DFT results

CoCu [R-3m]; DFT-LDA; density of states within about 0.2 eV of the Fermi level: 1.031 states/eV per atom; mean Fermi velocity: 3.321 10⁵ m/s; spin polarisation near the Fermi level: -66.10 %; largest spin moment on one atom: 1.538 μB
CNb2Si [R-3m]; r2SCAN meta-GGA; density of states within about 0.2 eV of the Fermi level: 0.653 states/eV per atom; mean Fermi velocity: 5.011 10⁵ m/s
D023 zirconium trialuminide [I4/mmm]; DFT-LDA; density of states within about 0.2 eV of the Fermi level: 0.273 states/eV per atom
LiCd [Pm-3m]; r2SCAN meta-GGA; density of states within about 0.2 eV of the Fermi level: 0.293 states/eV per atom
CCd3Te [Pmmm], pressure: 1 GPa; revTPSS; density of states within about 0.2 eV of the Fermi level: 0.229 states/eV per atom
AgPt3 [Pm-3m], using the AgAl3 cell parameters; DFT-LDA; density of states within about 0.2 eV of the Fermi level: 0.960 states/eV per atom
cubic perovskite calcium ruthenium trioxide, using the SrRuO3 cell parameters; optB88-vdW; density of states within about 0.2 eV of the Fermi level: 0.453 states/eV per atom; spin polarisation near the Fermi level: -3.70 %; largest spin moment on one atom: 1.310 μB
FePTe3, two-dimensional structure; WC; density of states within about 0.2 eV of the Fermi level: 0.729 states/eV per atom
A15 Nb3Al [Pm-3n]; DFT (PBE); density of states within about 0.2 eV of the Fermi level: 1.478 states/eV per atom
Ba2RuMnBi4 [I-4m2]; AM05 (remark: doubtful); density of states within about 0.2 eV of the Fermi level: 1.119 states/eV per atom
Al4Tb [Imma], (001) plane strained biaxially by -2%; DFT (PBEsol); density of states within about 0.2 eV of the Fermi level: 1.572 states/eV per atom; spin polarisation near the Fermi level: -84.42 %; largest spin moment on one atom: 5.904 μB; energy relative to the unstrained cell: 7.090 meV/atom; mean in-plane stress, positive in tension: -3.206 GPa
MnFe6Pt [P4/mmm]; DFT (PBEsol); density of states within about 0.2 eV of the Fermi level: 1.079 states/eV per atom; spin polarisation near the Fermi level: 17.28 %; largest spin moment on one atom: 2.404 μB
Al3As2GaN2 [Fmm2]; DFT (PBE); density of states within about 0.2 eV of the Fermi level: 0.157 states/eV per atom
Ag2GaLi [Fm-3m]; rSCAN; density of states within about 0.2 eV of the Fermi level: 0.260 states/eV per atom; mean Fermi velocity: 12.68 10⁵ m/s
C3GeSi3Sn [P3m1], pressure: 9 GPa; DFT (PBEsol); density of states within about 0.2 eV of the Fermi level: 0.182 states/eV per atom
GeHg2O5Sn [P3m1]; r2SCAN+rVV10; density of states within about 0.2 eV of the Fermi level: 0.156 states/eV per atom
CrI2P2W [P-6m2]; r2SCAN meta-GGA; density of states within about 0.2 eV of the Fermi level: 0.629 states/eV per atom
Hf2ZrTi2N5 [I4/mmm], -1.5% biaxial strain in the (001) plane; DFT (PBE); density of states within about 0.2 eV of the Fermi level: 0.372 states/eV per atom
O6RuSr2Ti [P4/mmm], pressure: 4.5 GPa; r2SCAN meta-GGA; density of states within about 0.2 eV of the Fermi level: 0.132 states/eV per atom; spin polarisation near the Fermi level: -83.82 %; largest spin moment on one atom: 1.414 μB
AlNb [R-3m]; DFT (PBE); density of states within about 0.2 eV of the Fermi level: 0.738 states/eV per atom; mean Fermi velocity: 4.688 10⁵ m/s
AsGaIr2 [P-6m2]; r2SCAN meta-GGA; density of states within about 0.2 eV of the Fermi level: 0.359 states/eV per atom; mean Fermi velocity: 7.942 10⁵ m/s
Ge5SiSn4 [Imm2], -1.5% [010] uniaxial strain; r2SCAN meta-GGA; density of states within about 0.2 eV of the Fermi level: 0.051 states/eV per atom; energy relative to the unstrained cell: 1.845 meV/atom; uniaxial stress, positive in tension: -1.455 GPa
FHg2 [P-3m1]; DFT (PBEsol); density of states within about 0.2 eV of the Fermi level: 0.249 states/eV per atom; mean Fermi velocity: 10.08 10⁵ m/s
Ca2MoNiSb4 [P-4m2], pressure: 6 GPa; revTPSS; density of states within about 0.2 eV of the Fermi level: 0.478 states/eV per atom
Co3Ge2RuSi2 [Cm], -3% biaxial strain parallel to (001), zero out-of-plane strain; optB86b-vdW; density of states within about 0.2 eV of the Fermi level: 0.532 states/eV per atom
C4Hf2NbV [Pmmm], (001) plane strained biaxially by -2%; r2SCAN meta-GGA; density of states within about 0.2 eV of the Fermi level: 0.342 states/eV per atom; mean in-plane stress, positive in tension: -13.06 GPa
HfZrTaNb2N5 [Imm2]; r2SCAN meta-GGA; density of states within about 0.2 eV of the Fermi level: 0.377 states/eV per atom
CoGeH3 [Cmcm], pressure: 4 GPa; optB88-vdW; density of states within about 0.2 eV of the Fermi level: 0.376 states/eV per atom
GeHfSiZr [Pm], (001) plane strained biaxially by +2%; WC; density of states within about 0.2 eV of the Fermi level: 0.307 states/eV per atom
La2MoN2O2 [P-6m2], pressure: 5 GPa; DFT (PBEsol); density of states within about 0.2 eV of the Fermi level: 0.283 states/eV per atom; largest spin moment on one atom: 0.821 μB
Ge3Ni3PtSi [Pm], (001) plane strained biaxially by -0.8%; DFT (PBE); density of states within about 0.2 eV of the Fermi level: 0.322 states/eV per atom
CoNiSi4 [R-3m], +3% biaxial strain parallel to (0001), zero out-of-plane strain; PW91; density of states within about 0.2 eV of the Fermi level: 0.216 states/eV per atom